Calculated properties

According to r2SCAN+rVV10, wurtzite ZnO alloyed with Cd at 8.33% of the cation sites ((0001) layer biaxially strained by +1%, one quasi-random Zn₄₄Cd₄O₄₈ structure, one polar domain) (remark: this method missed its lab check) has an effective piezoelectric coefficient d33,f of a clamped film along the film normal of 8.04 pm/V.

According to r2SCAN, an O atom (bonded to 1 Ga and 3 Zn; 2.91 Å from the defect) at interstitial H (charge -1; as H on metal; nearest metals Zn at 1.7 Å, Zn at 1.8 Å, Zn at 1.9 Å, Zn at 2.6 Å and Zn at 3.3 Å) in amorphous Ga-Zn oxide (Ga:Zn = 1:2) (remark: not checked against measurements; a learned potential made the glass; usually not the lowest form at this charge; without the cell's charged background, about 0.2 eV higher per unit of positive charge; with the core hole its sign may differ) has an initial-state O 1s core-level shift (CLS) from the mean O binding energy in the defect-free film of 0.17 eV and an initial-state O 1s core-level binding energy shift relative to the same atom in the defect-free structure of 0.36 eV.

According to HSE06-D3(BJ)//r2SCAN+rVV10 with a CCSD(T) cluster correction, the reaction N-SiH(NMe2)2* + NH3 + NH3 → N-SiH(NH2)(NMe2)* + HNMe2 + NH3 (co-reactant's ligand exchange; following N-H* + SiH(NMe2)3 → N-SiH(NMe2)2* + HNMe2; the grafted Si is bonded to one NH of the surface) on NH₂/NH-terminated β-Si₃N₄(0001) (6.0 and 6.0 nm⁻², respectively) (slab area 1.50 nm² per cell) (remark: not checked against measurements) has an energy of co-adsorbing both molecules before reaction, negative if bound of -0.66 eV, a ΔE_rxn (separated reactants → separated products) of 0.29 eV, an energy of the adsorbed products relative to the separated reactants, prior to desorption of -0.41 eV and a desorption energy for both volatile products of 0.69 eV.

At the rev-vdW-DF2 level, CH₃CC on η2-CuAl(001) with mixed Al/Cu termination (cell axes ordered b < c < a) shows a net Bader charge of the adsorbate of -0.97 e, a work-function difference between the surface with and without the adsorbate, one adsorbate per 1.23 nm² of -0.33 eV and a highest unscaled harmonic adsorbate frequency ω_max of 2995 1/cm.